Crystal, Symmetry, Case, Theory, Remark, Result, lab value
CuAuSn, I4/mmm, +4.5% uniaxial strain along [110], HSE06, -, "density of states within about 0.2 eV of the Fermi level 0.253 states/eV per atom; uniaxial stress, positive in tension 3.261 GPa", -
Cs3Au2Cl, Immm, -, vdW-DF3-opt1, without LO-TO splitting, top optical phonon 119 cm⁻¹, -
Cu2ZnCl4, I-42m, -, MACE-MPA-0+D3(BJ) (machine-learned potential), -, energy of formation -0.83 eV per atom, -
LiGaSe2, P3m1, -, PBEsol, -, energy of formation -0.78 eV per atom, -
SrAgGaN, P4/nmm, -, HISS+SOC, -, calculated band gap 0.00 eV, -
LaBiAl2O6, Imm2, -, SCAN, doubtful: the result may owe much to the strain of another method's geometry, calculated band gap 3.71 eV, -
CdHgSe2, P4/mmm, -, r²SCAN, -, density 8.384 g/cm³; mean distance to the nearest neighbour 2.840 Å; mean distance from Cd to its 6 nearest neighbours 2.857 Å; mean distance from Hg to its 6 nearest neighbours 2.857 Å, -
KRb3Pt2H4, P-4m2, -1.6% uniaxial strain along [100], PBEsol, -, volume 25.1 Å³ per atom, -
In2Ga2AlN5, Imm2, -, PET-OMAD-S+D3(BJ) (machine-learned potential), without LO-TO splitting, top optical phonon 710 cm⁻¹, -
Na2Mg2PAs, P4mm, -, PBEsol, -, elastic constant C33 69.58 GPa; elastic constant C44 16.29 GPa; Poisson's ratio (Hill average) 0.251; longitudinal speed of sound in a polycrystal 5.126 km/s; transverse speed of sound in a polycrystal 2.955 km/s; elastic Debye temperature 349.0 K, -
Lu6TeO12, R-3, -, HSE06, -, calculated smallest direct gap 4.789 eV, -
BaRhGe3, I4mm, -, HSE06, -, density of states within about 0.2 eV of the Fermi level 0.316 states/eV per atom, -
MgInAlTe4, I-4, +2% uniaxial strain along [100], r²SCAN, -, lattice constant c 12.27 Å; density 4.646 g/cm³; mean distance to the nearest neighbour 2.690 Å; shortest distance from Te to its first shell of neighbours 2.637 Å; longest distance from Te to its first shell of neighbours 2.824 Å; mean transverse strain -0.646 %, -
MgGeO3, P2_1/m, +3.6% biaxial strain in the (001) plane, HSE06+BSE, -, binding energy of the lowest direct exciton 0.851 eV; energy of the lowest bright exciton 4.141 eV; refractive index at 589 nm with excitons 1.771, "unstrained MgGeO3 (phase not stated): refractive index 1.755 (at 589 nm, middle principal value)"
TiSnPtS6, R3, -, HLE16, -, hole mass (harmonic mean over directions) 1.325 m_e, -
C3Ge2Si, Imm2, -, HSE06, -, calculated band gap 1.16 eV, -
ZrNbSn, I4/mmm, +1% biaxial strain in the (110) plane, r²SCAN+D3(BJ)-ATM, -, volume 21.4 Å³ per atom, -
Fr2KScBr2Cl4, I4/mmm, -, TASK, doubtful, hole mass (harmonic mean over directions) 2.379 m_e, -
ScZrV2Sb2, I4mm, -, PET-OMAD-S (machine-learned potential), -, bulk modulus 120 GPa, -
Cu2GeSTe2, Imm2, +1.5% uniaxial strain along [001], PET-OMat-S (machine-learned potential), -, "energy relative to the unstrained cell 0.510 meV/atom; uniaxial stress, positive in tension 0.467 GPa", -
W2Nb2Ge3Si5, P4mm, -, r²SCAN, -, density 8.645 g/cm³; mean distance to the nearest neighbour 2.656 Å; lattice constant a 4.641 Å; lattice constant c 8.130 Å; mean distance from the Nb site to its 10 nearest neighbours 2.701 Å, -
FeCo4Zn3, P4/mmm, -, r²SCAN, doubtful, lowest optical phonon at the zone centre (negative if imaginary) 104.0 cm⁻¹, -
BaAu3Ga2, P6/mmm, -, PBEsol, -, energy of formation -0.49 eV per atom, -
BaZnGa2Ge, I-4m2, -, PBEsol, -, "resistivity times mean free path, ρλ (in the basal plane) 16.38 10⁻¹⁶ Ω m²; resistivity times mean free path, ρλ (along c) 34.12 10⁻¹⁶ Ω m²; Poisson's ratio (Hill average) 0.289; longitudinal speed of sound in a polycrystal 3.802 km/s; transverse speed of sound in a polycrystal 2.070 km/s; elastic Debye temperature 247.2 K", -
L12 TiIr3, Pm-3m, +1% biaxial strain in the (001) plane, PBEsol, -, lowest optical phonon at the zone centre (negative if imaginary) 129.0 cm⁻¹, -
WC-type MoP, -, -, vdW-DF-C09, -, "resistivity times mean free path, ρλ (in the basal plane) 12.67 10⁻¹⁶ Ω m²; resistivity times mean free path, ρλ (along c) 9.080 10⁻¹⁶ Ω m²", -
N2Se3O2, C2/c, -, rVV10, without LO-TO splitting, top optical phonon 843 cm⁻¹, -
Li2MgBr2Cl2, Cmmm, -, PBEsol, -, volume 20.9 Å³ per atom, -
PtSSe, R-3m, -, HSE06+D3(BJ), -, calculated smallest direct gap 1.297 eV, -
YHCl2, P63/mmc, on the lattice of LaHCl2, HSE06+D3(BJ), -, calculated band gap 4.93 eV, -
Mg4TeSe3, Pm-3m, -, AM05, -, energy of formation -1.09 eV per atom, -
Li2AlGaI8, C2, "+1.5% uniaxial strain along [001], other dimensions held", MVS, -, calculated band gap 3.74 eV, -